First-principles data

SrCu2O3 (Cmmm, #65) / r²SCAN / maximum atomic magnetic moment μ_max 0.51 μ_B / magnetization 0.00 T / FM stabilisation energy against the most favourable competing order -105 meV per magnetic atom
Mn5GeSi2 (Amm2) / r²SCAN, from the optical spectrum / free-carrier plasma frequency ωp 3.14 eV
Zr4N5 (I4/m, #87), (100) face / r²SCAN / workfunction 2.3 eV
ruarsite (RuAsS) (P21/c), (001) surface / r²SCAN / surface energy σ 1.2 J m⁻²